Simulation summary

When an O atom (neighbours Ga at 1.87 Å (which has 4 O), Zn at 1.97 Å (4 O), Zn at 2.18 Å (3 O), In at 2.18 Å (4 O); 2.68 Å from the defect) at an O vacancy holding one H (charge 0; as H on metal; the missing O was bonded to 1 In and 3 Zn; nearest metals Zn at 1.7 Å, Zn at 1.9 Å, Zn at 2.6 Å, In at 2.7 Å and Ga at 3.2 Å) in amorphous InGaZnO4 is calculated with HSE06 on r2SCAN geometries (remark: not checked against measurements; a learned potential made the glass; this form is never the stable one in HSE06), the isotropic ¹⁷O hyperfine coupling is -72.9 MHz, the principal ¹⁷O hyperfine value (smallest in size) is -61.1 MHz, the principal ¹⁷O hyperfine value (middle in size) is -61.2 MHz and the principal ¹⁷O hyperfine value (largest in size) is -96.2 MHz.